[PET-OMat-S (machine-learned potential)] Ga7N2P2As3 (R3m), biaxially strained by +1.5% in the (0001) plane: energy relative to the unstrained cell = 4.174 meV/atom, mean in-plane stress, positive in tension = 2.263 GPa
[HSE] CsBr2 (C2/m) (remark: without LO-TO splitting): top optical phonon = 244 cm-1